compound  system  functional  remark  log10 k_fwd (k_fwd in s⁻¹, adsorbed reactant) at 250 °C
methyl-terminated amorphous SiO2 with residual OH (2.8 Si-CH3 and 1.4 OH per nm²), a model of SiOCH  reaction Ru(acac)2(CO)2 → Ru(acac)2(CO)* + CO (Ru(acac)2(CO)2 = bis(acetylacetonato)dicarbonylruthenium) at a full inhibitor layer of (dimethylamino)trimethylsilane (bound by SiMe3(NMe2) + H* → SiC3H9* + C2H7N; 0.7 per nm²), supercell area 1.45 nm², p_gas = 10 Pa  transition-state theory on ωB97M-V//r²SCAN+rVV10  not checked against measurements; one patch of a glass that a learned potential made; the slab may have a lower form; with estimated vibrations  -4.6